DFT results

Calculations on a Cl-for-B substitution (Cl_B) in tetragonal nickel boride Ni2B (I4/mcm, #140) (1 of 8 replaced) with r2SCAN+SOC (remark: doubtful: it includes the strain energy of another functional's geometry) yield an energy of substitution of 4.19 eV.

With PBEsol, we obtain for Sb substituting for Se in Cd3ZnS2Se2 (Cmm2) (1 in 8) an energy of substitution of 2.40 eV.

Calculations on a Co-for-Bi substitution (Co_Bi) in tetragonal magnesium bismuth oxide MgBi2O6 (P42/mnm, #136) (1 of 8 replaced) with PBEsol yield an energy of substitution of 1.99 eV.

Calculations on Bi substituting for Se (next to 3 Mo) in NbMoS3Se (Cm) (1 in 6) with r2SCAN+rVV10 yield an energy of substitution of 1.98 eV.

Calculations on a Ba-for-Y substitution (Ba_Y) in AlB2-type YB2 (1 of 8 replaced) with r2SCAN yield an energy of substitution of 4.87 eV.

Calculations on an In-for-Zr substitution (In_Zr) (6-fold site) in hexagonal ZrO (1 of 18 replaced) with r2SCAN yield an energy of substitution of 4.19 eV.

With MACE-MPA-0 (machine-learned potential), we obtain for a Bi-for-As substitution (Bi_As) (site 1 of 3) in orthorhombic calcium manganese nickel arsenide Ca2MnNi3As4 (C222, #21) (1 of 12 replaced) an energy of substitution of 1.51 eV.

With PBEsol, we obtain for Au substituting for Cu in Ni3CuAl6 (P3m1) (1 in 4) an energy of substitution of -0.19 eV.

Calculations on an Ag-for-Pd substitution (Ag_Pd) in CdI2-type PdTe2 (1 of 9 replaced) with PET-OMat-S (machine-learned potential) yield an energy of substitution of 1.13 eV.

Calculations on a Sc-for-Y substitution (Sc_Y) in a sheet of Y2CI2 (1 of 14 replaced) with HSE06 yield an energy of substitution of 0.36 eV.

With SevenNet-l3i5 (machine-learned potential), we obtain for a Mo-for-Ti substitution (Mo_Ti) in tetragonal TiNb2Al2 intermetallic (P4/mbm, #127) (1 of 6 replaced) an energy of substitution of 0.27 eV.

Calculations on a S-for-Te substitution (S_Te) (site 7 of 7) in trigonal Bi3Sb3Se2Te7 (P3m1, #156) (1 of 21 replaced) with optB88-vdW (remark: doubtful: it includes the strain energy of another functional's geometry) yield an energy of substitution of -0.32 eV.

Calculations on a Sb-for-Sn substitution (Sb_Sn) (5-fold site) in orthorhombic SrRh2Sn2 intermetallic (Cmme, #67) (1 of 12 replaced) with r2SCAN+SOC (remark: doubtful: it includes the strain energy of another functional's geometry) yield an energy of substitution of -0.32 eV.

With MACE-MPA-0 (machine-learned potential), we obtain for a Sn-for-Sb substitution (Sn_Sb) in orthorhombic Y3SbO7 (Cmcm, #63) (1 of 4 replaced) an energy of substitution of 0.13 eV.

Calculations on a Ti-for-In substitution (Ti_In) (site 3 of 7) in monoclinic In7AlP2Sb6 (Pm, #6) (1 of 14 replaced) with r2SCAN (remark: doubtful) yield an energy of substitution of 0.39 eV.

With MACE-MPA-0+D3(BJ) (machine-learned potential), we obtain for a Cl-for-Se substitution (Cl_Se) in cinnabar-type HgSe (1 of 12 replaced) an energy of substitution of -0.87 eV.

Calculations on a Zn-for-Ca substitution (Zn_Ca) in perovskite CaTiO3 (Pnma, #62) (1 of 8 replaced) with HSE06 (remark: doubtful: it includes the strain energy of another functional's geometry) yield an energy of substitution of 4.23 eV.

Calculations on a Cd-for-Sn substitution (Cd_Sn) in hexagonal ScAgSn intermetallic (P63mc, #186) (1 of 12 replaced) with WC (remark: doubtful: it includes the strain energy of another functional's geometry) yield an energy of substitution of 1.19 eV.

With HSE06, we obtain for a Pd-for-Cu substitution (Pd_Cu) (next to 6 Ag and 6 Cu) in rhombohedral Ag2Cu7 intermetallic (R-3, #148) (1 of 28 replaced) (remark: doubtful: it includes the strain energy of another functional's geometry) an energy of substitution of -0.56 eV.

Calculations on Ir substituting for Al in Ti2AlC MAX phase (P63/mmc) (1 in 8) with r2SCAN yield an energy of substitution of 0.57 eV.

With r2SCAN+SOC, we obtain for a Nb-for-Ti substitution (Nb_Ti) (next to 8 Ti and 4 Zn) in tetragonal Ti4AuZn intermetallic (P4/mmm, #123) (1 of 16 replaced) an energy of substitution of 0.42 eV.

Calculations on Sb substituting for Ge (12-fold site) in V10Ge7 (P-31m) (1 in 14) with HSE06 yield an energy of substitution of 1.20 eV.

With PET-OMat-S (machine-learned potential), we obtain for a Cu-for-Ta substitution (Cu_Ta) in trigonal tantalum boride TaB2 (P-3m1, #164) (1 of 18 replaced) an energy of substitution of 2.37 eV.

Calculations on a Ge-for-As substitution (Ge_As) in orthorhombic Ga3AlP2As2 (Amm2, #38) (1 of 8 replaced) with r2SCAN+rVV10+SOC (remark: doubtful: it includes the strain energy of another functional's geometry) yield an energy of substitution of 1.70 eV.